[DFT-HSE06] Hf1 O6 V2 in C2/m, monoclinic: a = 10.41 Å, b = 3.388 Å, c-axis length = 7.019 Å
[DFT-PBEsol] BaCoGa4 in Pmma, Au substituting for Co, 1 in 4: DOS near E_F (about ±0.4 eV) = 0.390 states/eV per atom
[DFT-r2SCAN] RhMn2NiSe8 in C2/m (remark: not the ground state; doubtful: it includes the strain energy of another functional's geometry): mixing enthalpy with respect to P-3m1 RhNi3Se8 and P-3m1 RhMn3Se8 = 16.23 meV atom⁻¹
[BEEF-vdW] corundum-type Ti2O3 in R-3c, Au substituting for Ti, 25% Au: DOS near E_F (about ±0.4 eV) = 0.706 states/eV per atom
[DFT-r2SCAN] Ag2 Al1 Mn2 S6 in C2/m, monoclinic, (010) slab, 15.2 Å film: work function φ = 5.32 eV
[PBEsol0] Al3 As1 P1 Sb1 in C222, orthorhombic, N_As defect, 12.5% N: calculated largest gap near E_F = 2.058 eV, calculated highest occupied to lowest unoccupied eigenvalue gap = 2.058 eV
[N12-SX] GaAl2PSb2 in Imm2, (100) surface, 10.5 Å film: calculated bandgap energy = 1.28 eV
[rev-vdW-DF2] Al1 Ir2 Mo1 in P4/mmm, tetragonal, (110) slab, 6.0 Å film: DOS near E_F (about ±0.2 eV) = 0.961 states/eV per atom
[AM05] Ag1 Cu5 in Amm2, orthorhombic, (110) slab, 6.7 Å film: DOS near E_F (about ±0.2 eV) = 0.306 states/eV per atom
[DFT-r2SCAN] Au2 C1 N1 V4 in P-3m1, trigonal, (10-10) slab, 12.6 Å film: work function φ = 3.75 eV
[DFT-HSE06] C5 Nb2 Si3 in P3m1, trigonal, V_C^{0} defect (site 2 of 5), 40-atom cell, from the pure elements (remark: doubtful: it includes the strain energy of another functional's geometry): formation enthalpy = 1.95 eV
[DFT-r2SCAN] ferruccite (NaBF4) in Cmcm, orthorhombic, (100) slab, 3.4 Å film: E_surf = 0.19 J/m2
[DFT-HSE06] Ag6 Ba2 La1, (10-10)-oriented film, about 7 Å thick ({11-20} on the underlying hexagonal axes), with Au for the outermost Ag: calculated bandgap energy = 0.00 eV
[DFT-r2SCAN] Co3 Nb1 Ti2 in Imma, orthorhombic, (001) slab, 5.9 Å film: E_surf = 2.45 J/m2
[r2SCAN+SOC] Cu3 Sb1 Se4 in P-43m, cubic, Bi_Se defect, 1 in 16: DOS near E_F (about ±0.4 eV) = 0.394 states/eV per atom
[PET-OMAD-S (machine-learned potential)] TiAuAl in F-43m: heat of formation = -0.45 eV atom⁻¹
[SevenNet-0 (machine-learned potential)] B2 Ir5 Sc2 V1 in P4/mbm, tetragonal, C_B defect, 1 in 8: substitution energy = 2.15 eV
[HSE12s] F1 La1 S1 in P-6m2, hexagonal, (11-20) slab, 4.1 Å film: EA = 4.90 eV
[DFT (LDA)] Al5 As5 Ga1 Sb1 in P3m1, trigonal, V_As^{0} defect (site 2 of 5), 48-atom cell, from the pure elements (remark: doubtful: it includes the strain energy of another functional's geometry): formation enthalpy = 3.07 eV
[HISS] Au2 Ba1 Ca1 Mg1 in I-4m2, tetragonal, V_Au^{0} defect, 25-atom cell: DOS near E_F (about ±0.4 eV) = 0.522 states/eV per atom
[DFT-HSE06] Ag1 Al3 As2 Te2 in P-4m2, tetragonal, S_Te defect, 1 in 8: calculated largest gap near E_F = 1.473 eV, calculated highest occupied to lowest unoccupied eigenvalue gap = 1.473 eV
[r2SCAN+D3(BJ)] F6 Sn1 Sr1 in Fm-3m, cubic (remark: doubtful): hole eff. mass (directional harmonic avg.) = 6.031 m_e
[DFT-r2SCAN] As1 In6 N1 P4 in P3m1, trigonal, Ge_In defect (site 2 of 6), 1 in 18 (remark: doubtful): substitution energy = 1.03 eV
[DFT-r2SCAN] Rb2MnF5 in P4/mmm: a = 6.022 Å, c-axis length = 4.154 Å; vs experimental value: a = 6.103, c = 4.14 Å (tetragonal, 298 K, X-ray diffraction)